Calculated properties

transition-state theory on r²SCAN+rVV10 predicts that the reaction MoCl5 → MoCl4* + Cl* at a full inhibitor layer of 1,2-ethanedithiol (bound by ethanedithiol → C2H4* + 2 S* + H2; 2.0 per nm²) on W (110), bare (at a gas pressure of 10 Pa, in a 1.48 nm² simulation cell) (remark: not checked against measurements; from a constrained structure, not a true saddle; the inhibitors move aside, over an unknown barrier; with estimated vibrations) has a log10 of the site-normalised net rate (s⁻¹) at 250 °C, parallel reactions not considered of 4.1, a log10 of the site-normalised net rate (s⁻¹) at 400 °C, parallel reactions not considered of 4.1 and a log10 of the site-normalised net rate (s⁻¹) at 550 °C, parallel reactions not considered of 3.8.

transition-state theory on ωB97M-V//r²SCAN+rVV10 predicts that the reaction O-H* + PCl3 → O-PCl2* + HCl on SiOCH, modeled as methylated amorphous SiO2 with 2.8 Si-CH3 and 1.4 OH per nm² (at a gas pressure of 10 Pa, in a 1.45 nm² simulation cell) (remark: r2SCAN+rVV10 missed its lab check on sticking probabilities; one patch of a glass that a learned potential made; the slab may have a lower form) has a log10 of the site-normalised net rate (s⁻¹) at 150 °C, parallel reactions not considered of -13.3, a log10 of the site-normalised net rate (s⁻¹) at 250 °C, parallel reactions not considered of -10.8, a log10 of the site-normalised net rate (s⁻¹) at 350 °C, parallel reactions not considered of -9.1 and a log10 of the site-normalised net rate (s⁻¹) at 450 °C, parallel reactions not considered of -7.9.

transition-state theory on r²SCAN+rVV10 predicts that the reaction SiMe3(NHSiMe3) → hmds* + H* (by N-H scission, opening one of the surface's Si-N bonds; SiMe3(NHSiMe3) = hexamethyldisilazane) on amorphous Si3N4 film surface with NH2 and NH site densities of 4.3 and 4.3 nm⁻², respectively (at a gas pressure of 10 Pa, in a 1.16 nm² simulation cell) (remark: this method missed its lab check on sticking probabilities; its edge-sharing tetrahedra may be unusually reactive; one patch of a glass that a learned potential made; the product can fall back, so it assumes a further step that takes 1 s; the saddle covers only part of the step; the slab has a lower form; with estimated vibrations) has a log10 of the site-normalised net rate (s⁻¹) at 150 °C, parallel reactions not considered of -19.3, a log10 of the site-normalised net rate (s⁻¹) at 250 °C, parallel reactions not considered of -17.3, a log10 of the site-normalised net rate (s⁻¹) at 350 °C, parallel reactions not considered of -17.2 and a log10 of the site-normalised net rate (s⁻¹) at 450 °C, parallel reactions not considered of -17.3.

transition-state theory on ωB97M-V//r²SCAN+rVV10 predicts that the reaction O-H* + AlMe2(OiPr) → O-AlMe(OiPr)* + CH4 (AlMe2(OiPr) = isopropoxodimethylaluminium) on amorphous HfO2 with 6.7 OH per nm² (1.19 nm² cell, gas at 10 Pa) (remark: r2SCAN+rVV10 missed its lab check on sticking probabilities; includes a rearrangement of the surface; one patch of a glass that a learned potential made; with estimated vibrations) has a log10 of the site-normalised net rate (s⁻¹) at 150 °C, parallel reactions not considered of -0.5, a log10 of the site-normalised net rate (s⁻¹) at 250 °C, parallel reactions not considered of 2.1, a log10 of the site-normalised net rate (s⁻¹) at 350 °C, parallel reactions not considered of 3.7 and a log10 of the site-normalised net rate (s⁻¹) at 450 °C, parallel reactions not considered of 4.2.

transition-state theory on r²SCAN+rVV10 gives the reaction PhNMe2 → C8H10N* + H* (by C-H scission, with the H going to the surface's N; PhNMe2 = N,N-dimethylaniline) on clean TiN (100) facet (at a gas pressure of 10 Pa, in a 1.16 nm² simulation cell) (remark: this method missed its lab check on sticking probabilities; the product can fall back, so it assumes a further step that takes 1 s; with estimated vibrations) a log10 of the site-normalised net rate (s⁻¹) at 150 °C, parallel reactions not considered of -13.4, a log10 of the site-normalised net rate (s⁻¹) at 250 °C, parallel reactions not considered of -12.3, a log10 of the site-normalised net rate (s⁻¹) at 350 °C, parallel reactions not considered of -12.7 and a log10 of the site-normalised net rate (s⁻¹) at 450 °C, parallel reactions not considered of -13.0.

transition-state theory on r²SCAN+rVV10 gives the reaction Ru(dmbd)(CO)3 → Ru(dmbd)(CO)2* + CO* (Ru(dmbd)(CO)3 = tricarbonyl(2,3-dimethylbutadiene)ruthenium) at a full inhibitor layer of bis(dimethylamino)dimethylsilane (bound by SiMe2(NMe2)2 → SiC6H17N2* + ½ H2; 1.9 per nm²), less one molecule per cell, on Ru (0001), bare (at a gas pressure of 10 Pa, in a 1.57 nm² simulation cell) (remark: not checked against measurements; the product can fall back, so it assumes a further step that takes 1 s; with estimated vibrations) a log10 of the site-normalised net rate (s⁻¹) at 150 °C, parallel reactions not considered of 0.0, a log10 of the site-normalised net rate (s⁻¹) at 250 °C, parallel reactions not considered of 0.0 and a log10 of the site-normalised net rate (s⁻¹) at 350 °C, parallel reactions not considered of 0.0.

transition-state theory on r²SCAN+rVV10 gives the reaction C4H4N* + H* → pyrrole at a full inhibitor layer of pyrrole (bound by pyrrole + OH* → C4H4N* + H2O; 2.7 per nm²) on a-Al2O3 (7.2 OH/nm²) (1.11 nm² periodic slab model) (remark: this method missed its lab check on layers' densities and losses; one patch of a glass that a learned potential made; the slab has a lower form) a log10 of the site-normalised net rate (s⁻¹) at 150 °C, parallel reactions not considered of 7.0, a log10 of the site-normalised net rate (s⁻¹) at 250 °C, parallel reactions not considered of 8.2, a log10 of the site-normalised net rate (s⁻¹) at 350 °C, parallel reactions not considered of 9.0 and a log10 of the site-normalised net rate (s⁻¹) at 450 °C, parallel reactions not considered of 9.5.